First-principles data

Crystal	Symmetry	expt.	Theory	Remark	Result
karrooite (MgTi2O5)	Cmcm	-	HSE	-	lattice thermal conductivity along the a axis at 300 K from the Boltzmann transport equation with HSE06 10.94 W m-1 K-1; lattice thermal conductivity κb at 300 K from HSE06 BTE calculations 9.15 W m-1 K-1; κL,c (300 K, BTE, HSE06) 9.70 W m-1 K-1; mean free path above which phonons carry half of the heat at 300 K (Boltzmann transport, HSE06) 72.9 nm; HSE06-BTE average κ_lat at 300 K with no isotope scattering 9.97 W m-1 K-1; proportion of heat-carrying phonon scattering due to 4-phonon interactions at 300 K (Peierls-Boltzmann equation, HSE06 hybrid functional) 7.0 %
shcherbinaite (V2O5)	-	thermal conductivity 4.4 W/(m K) (298 K)	HSE06+D3	-	lattice thermal conductivity along the a axis at 300 K from the Boltzmann transport equation with HSE06 10.49 W m-1 K-1; lattice thermal conductivity κb at 300 K from HSE06 BTE calculations 6.40 W m-1 K-1; κL,c (300 K, BTE, HSE06) 2.69 W m-1 K-1; proportion of heat-carrying phonon scattering due to 4-phonon interactions at 300 K (Peierls-Boltzmann equation, HSE06 hybrid functional) 16.8 %; highest principal lattice thermal conductivity at 300 K from the Peierls–Boltzmann equation with the HSE06 hybrid functional 10.49 W m-1 K-1; mean free path above which phonons carry half of the heat at 300 K (Boltzmann transport, HSE06) 14.5 nm
BiAlTeO6	P312	-	HSE	-	lattice thermal conductivity along the a axis at 300 K from the Boltzmann transport equation with HSE06 6.61 W m-1 K-1; lattice thermal conductivity κb at 300 K from HSE06 BTE calculations 6.61 W m-1 K-1; κL,c (300 K, BTE, HSE06) 4.84 W m-1 K-1; mean free path above which phonons carry half of the heat at 300 K (Boltzmann transport, HSE06) 15.8 nm; HSE06-BTE average κ_lat at 300 K with no isotope scattering 6.05 W m-1 K-1; proportion of heat-carrying phonon scattering due to 4-phonon interactions at 300 K (Peierls-Boltzmann equation, HSE06 hybrid functional) 8.7 %
Li3Ni5O10	P1	-	HSE	without scattering by spins, k-mesh untested	lattice thermal conductivity along the a axis at 300 K from the Boltzmann transport equation with HSE06 12.10 W m-1 K-1; lattice thermal conductivity κb at 300 K from HSE06 BTE calculations 5.88 W m-1 K-1; κL,c (300 K, BTE, HSE06) 6.99 W m-1 K-1; HSE06-BTE average κ_lat at 300 K with no isotope scattering 9.39 W m-1 K-1; highest principal lattice thermal conductivity at 300 K from the Peierls–Boltzmann equation with the HSE06 hybrid functional 13.37 W m-1 K-1